Ca2FeVO6 [P4/mmm] by SevenNet-0 (machine-learned potential) (remark: without LO-TO splitting) => highest optical phonon frequency at Γ 704 cm-1
Ge5HfN8 [I-4] by PET-OMat-S (machine-learned potential) (remark: without LO-TO splitting) => highest optical phonon frequency at Γ 839 cm-1
CuGaSi2O6 [C2/c, No. 15] by MACE-MPA-0 (machine-learned potential) (remark: without LO-TO splitting) => highest optical phonon frequency at Γ 1086 cm-1
BaGaGeH [P3m1, No. 156], +4.5% isotropic strain within the (11-20) plane by PBE+D3 (remark: without LO-TO splitting) => highest optical phonon frequency at Γ 988 cm-1